Calculated properties

| crystal | symmetry | case | functional | remark | result |
|---|---|---|---|---|---|
| Sb<sub>2</sub>Te<sub>3</sub> (antimony telluride) | C2/m | (001) slab, terminated by 2 Te over Sb | r²SCAN+rVV10 | - | surface formation energy 0.16 J/m² |
| Pt2GaSn | P21/m | (011) surface, ending in Sn over Pt | r²SCAN | - | vacuum work function 4.66 eV |
| SrGe<sub>2</sub>F<sub>6</sub> (110) | C2/m | terminated by F over Sr, from the bulk band edges | r²SCAN+rVV10 | - | conduction band minimum below the vacuum level 1.55 eV |
| BiRu2O6 | P-31m | - | r²SCAN | - | formation energy -1.17 eV per atom |
| monoclinic bismuth scandate (111) | - | terminated by half a layer of O over Bi, from the bulk band edges | r²SCAN | - | conduction band minimum below the vacuum level 2.33 eV |
| In2Te2Se | Cc | Se on In's site, site 4a at 0.05 0.26 0.51 | DD-RSH-CAM | - | (2+/+) double donor level above the valence band 0.32 eV; (2+/+) double donor level below the conduction band 1.62 eV; (+/0) donor level above the valence band 0.55 eV; (+/0) donor level below the conduction band 1.40 eV; (0/−) acceptor level above the valence band 0.81 eV; (0/−) acceptor level below the conduction band 1.13 eV |
| BaCu2Se2 | Pnma | Br on Se's site, site 4c at 0.34 0.25 0.46 | HSE | further charges may be stable | (+/0) donor level above the valence band 1.68 eV; (+/0) donor level below the conduction band 0.01 eV |
| alpha-yttrium fluorosulfide | - | S self-interstitial | r²SCAN with HSE06 band edges | further charges may be stable | unpaired electron count at charge +4 0.00; unpaired electron count at charge +3 1; unpaired electron count at charge +2 0.00; unpaired electron count at charge +1 1; unpaired electron count at charge 0 0.00 |
| Ni2TiGe | Fm-3m | neutral Ti vacancy, Ti-rich | r²SCAN | - | formation energy before relaxation 2.15 eV; total moment difference (final − initial) 0.0 μ_B |
| TiY<sub>5</sub>N<sub>6</sub> | C2/m | neutral vacant Y site, 4g position, fractional coordinates 0, 0.34, 0, Y-rich chemical potential | r²SCAN | - | energy of formation 3.67 eV |
| RhCaF<sub>6</sub> (0001) | R-3 | terminated by Ca over 3 F, from the bulk band edges | HSE | - | E<sub>vac</sub> − E<sub>VBM</sub> 9.45 eV |
| CuSrTeF (101) | P4/nmm | terminated by Te over CuF, from the bulk band edges | r²SCAN | - | conduction band minimum below the vacuum level 2.49 eV |
| Mn<sub>6</sub>ScGe<sub>6</sub> (10-11) | P6/mmm | terminated by 2 Ge over 3 Mn | r²SCAN | - | surface formation energy 1.47 J/m² |
| rocksalt calcium sulfide (110) | Fm-3m | terminated by half a layer of CaS over CaS, from the bulk band edges | HSE | - | conduction band minimum below the vacuum level 2.04 eV |
| ordered In<sub>0.875</sub>Ga<sub>0.125</sub>P | F-43m | vacant P site, at (0.88, 0.88, 0.88) on a 16e lattice site | r²SCAN+rVV10 with HSE06 band edges | - | zero-phonon energy for hole capture at a centre of charge 0 0.98 eV; E<sub>rel</sub> (h⁺ capture at q = 0) 0.28 eV; average phonon energy for hole capture in charge state 0 19 meV; Huang–Rhys factor (lower bound) for hole capture in the 0 charge state 14.8; classical hole capture barrier (q = 0) 0.45 eV; luminescence band maximum for radiative capture of a hole by the defect with charge 0 0.71 eV |
| olivine MgLiAsO<sub>4</sub> (010) | - | terminated by half a layer of Li over O, from the bulk band edges | HSE | - | conduction band minimum below the vacuum level 2.46 eV |
| V<sub>3</sub>SrO<sub>7</sub> (110) | Pnma | terminated by O over V, from the bulk band edges | r²SCAN+U | - | conduction band minimum below the vacuum level 3.26 eV |
| V<sub>0.5</sub>Mo<sub>0.5</sub> | Im-3m | random mixed crystal | r²SCAN | - | ΔH<sub>mix</sub> -104.9 meV per atom; Ω (regular solution model) -0.420 eV per shared site; mass density 8.48 g/cm3; relative volume deviation from Vegard's law -0.2 % |
| CoMn<sub>7</sub> | Im-3m | neutral vacant Co site, under cobalt-rich conditions | r²SCAN | - | formation energy before relaxation 1.49 eV; total moment difference (final − initial) -0.3 μ_B |
| Sr4Cu2O7 | P21/c | interstitial O, in equilibrium with the phases into which the crystal would decompose | r²SCAN with HSE06 band edges | - | defect formation energy at the valence band maximum (q = +1) 1.60 eV; defect formation energy at the valence band maximum (q = 0) 1.52 eV; defect formation energy at the valence band maximum (q = -1) 4.53 eV |
| alpha-SnO | P4/nmm | F on O's site next to a vacancy of Sn | HSE | shallow levels aren't counted | q (only stable state) -1 e |
| BiTi<sub>2</sub> (101) | I4/mmm | terminated by Bi over Ti | r²SCAN | - | vacuum work function 4.24 eV |
| InSbSe | Pm | H interstitial | r²SCAN+rVV10 with HSE06 band edges | - | zero-phonon line for electron capture in charge state 0 0.84 eV; relaxation energy E<sub>rel</sub> (electron capture, initial charge 0) 0.62 eV |
| InMg<sub>2</sub>AgSe<sub>4</sub> | I-42m | N dopant on a Se site | r²SCAN+rVV10 with HSE06 band edges | further charges may be stable | zero-phonon line for electron capture in charge state 0 1.57 eV; relaxation energy E<sub>rel</sub> (electron capture, initial charge 0) 0.29 eV; average phonon energy for electron capture in charge state 0 37 meV; lower bound on the Huang–Rhys factor S for electron capture in charge state 0 7.9; classical activation energy for non-radiative electron capture by a centre of charge 0 1.37 eV; E<sub>em</sub> (radiative e⁻ capture, initial charge 0) 1.27 eV |